Computed values

Within DFT (r2SCAN), CrTi2HfC2N2 [Cm] (Cm order with 58% unlike pairs) is found to have a calculated E<sub>gap</sub> of 0.0 eV. Within OFR2, TaPd2Au [R-3m] is found to have a volume per atom of 16 A^3/atom. Within DFT (r2SCAN), Ba<sub>2</sub>Ag<sub>2</sub>HfS<sub>5</sub> [C2/m, #12] is found to have a Debye temperature from elastic constants of 255.2 K. Within mBEEF, B2 TiRu is found to have a near-Fermi-level density of states (DOS, window half-width ≈ 0.2 eV) of 0.227 states/eV per atom and a mean Fermi velocity ⟨v<sub>F</sub>⟩ of 6.927 10⁵ m/s.